Simulation summary

Calculations on Ge4TeSe3 (R-3m) with DFT-LDA (remark: doubtful: it includes the strain energy of another functional's geometry) yield a mixing enthalpy with respect to R-3m GeTe and R-3m GeSe of 5.981 meV/atom.